DFT results

1. LiSbTe₂ [R3̄m, #166], temperature: 300, carriers: holes, doping: 19: strained cells' stresses (r²SCAN+rVV10) P-wave modulus (AMSET input) 65 GPa